First-principles data

- Ca3Au4Sn (R-3m), Pb substituting for Sn, 1 in 4: DFT-r2SCAN DOS within ~0.4 eV of E_F 0.379 states/eV per atom
- Ba5Al6 (P-6m2), Sr substituting for Ba (16-fold site), 1 in 15: DFT-PBEsol DOS within ~0.4 eV of E_F 0.679 states/eV per atom
- Hf3Ti2VN6 (#156): DFT-PBEsol DOS within ~0.4 eV of E_F 0.448 states/eV per atom
- La2AgSi (P21/m), neutral La-on-Ag antisite, 32-atom cell: DFT-HSE06 DOS within ~0.4 eV of E_F 0.725 states/eV per atom
- WB2 (#166), Ti_W center, with 25% titanium: DFT-PBEsol DOS within ~0.4 eV of E_F 0.258 states/eV per atom
- Nb5Si3 (P63/mcm): SG4 DOS within ~0.4 eV of E_F 0.714 states/eV per atom
- V16SiC4 (#12): HSE12 DOS within ~0.4 eV of E_F 0.406 states/eV per atom
- Ge4Si11C (#6): MN15-L DOS within ~0.4 eV of E_F 0.043 states/eV per atom
- Sc4Rh7Ge6 (#229): HSE12s DOS within ~0.4 eV of E_F 0.335 states/eV per atom
- WHg2TlF6 (#71), O_F center (site 1 of 2), 1 in every 18 substituted: TM DOS within ~0.4 eV of E_F 0.641 states/eV per atom
- B2 VRu (Pm-3m), Fe substituting for V, 1 in 16: r2SCAN+rVV10 (remark: doubtful: the cells may be in different spin or electronic states, so their differences needn't come from the stated change) DOS within ~0.4 eV of E_F 0.955 states/eV per atom, spin polarisation near the Fermi level 50.31 %, net magnetic moment of the simulation cell (spin only) 14.19 μ_B
- WPt9Cu2 (#123), neutral Va_Pt center (site 1 of 4), 48-atom supercell: HISS DOS within ~0.4 eV of E_F 0.558 states/eV per atom